Simulation summary

At the DFT-HSE06 level, a neutral missing N atom in PdNi3N (space group C2/m) (30-atom host supercell) shows a density of states within about 0.4 eV of the Fermi level of 0.580 states/eV per atom. According to PBEsol+SOC, Fe7InCN (space group F-43m) has a density of states within about 0.4 eV of the Fermi level of 1.139 states/eV per atom, a largest spin moment on one atom of 3.036 μB and a largest orbital moment on one atom, in size of 0.105 μB. According to DFT-r2SCAN, Zn substituting for Pd (14-fold site) in Pd5AuIn3 (space group P63/mcm) (1 in 20) has a density of states within about 0.4 eV of the Fermi level of 0.339 states/eV per atom. According to HSE12s, a Pb-for-Ga substitution in TiRhPdGa (space group I-4m2) (1/8 substitution) has a density of states within about 0.4 eV of the Fermi level of 0.427 states/eV per atom. At the DFT-PBEsol level, Hf2Ti3Si4 (space group P21/c) shows a density of states within about 0.4 eV of the Fermi level of 0.594 states/eV per atom, a shear modulus (Hill average) of 110.1 GPa, a Young's modulus (Hill average) of 268.4 GPa and a Poisson's ratio (Hill average) of 0.219. According to DFT-r2SCAN, Ca3La3Sn4 (space group Amm2) has a density of states within about 0.4 eV of the Fermi level of 0.546 states/eV per atom. At the DFT-r2SCAN level, In6NSb3As2 (space group Cm) shows a density of states within about 0.4 eV of the Fermi level of 0.105 states/eV per atom. According to r2SCAN-L, CsCl-type CoSi (space group Pm-3m) has a density of states within about 0.4 eV of the Fermi level of 0.588 states/eV per atom, a spin polarisation near the Fermi level of -57.81 % and a largest spin moment on one atom of 0.739 μB. At the HISS level, neutral Pd on the In site (8-fold site) in MgPd4In3 (space group I4/mmm) (32-atom host supercell) shows a density of states within about 0.4 eV of the Fermi level of 0.274 states/eV per atom. At the DFT-r2SCAN level, a neutral missing Au atom (14-fold site) in Au10Zn2Bi (space group P-1) (26-atom host supercell) shows a density of states within about 0.4 eV of the Fermi level of 0.316 states/eV per atom. At the DFT-HSE06 level, HfV8W3 (space group P3m1) shows a density of states within about 0.4 eV of the Fermi level of 0.416 states/eV per atom. According to AM05, La2Pd2PAsO2 (space group P4mm) has a density of states within about 0.4 eV of the Fermi level of 0.411 states/eV per atom. At the DFT-HSE06 level, HfNb5Mn4Ru2 (space group I4mm) (pair in the close arrangement) shows a density of states within about 0.4 eV of the Fermi level of 0.275 states/eV per atom. At the DFT (LDA) level, a Te-for-As substitution (site 1 of 2) in La5As4Sb (space group Immm) (1/12 substitution) shows a density of states within about 0.4 eV of the Fermi level of 0.169 states/eV per atom. According to DFT-PBEsol, neutral Mo on the Ni site (next to 2 Mo and 10 Ni) in MoNi8 (space group I4/mmm) (27-atom host supercell) has a density of states within about 0.4 eV of the Fermi level of 1.169 states/eV per atom. At the HISS level, Ga substituting for Al (next to 3 Al, 8 Ru and 3 Ti) in Ti2Ru4PtAl3 (space group Cm) (1 in 9) shows a density of states within about 0.4 eV of the Fermi level of 0.249 states/eV per atom.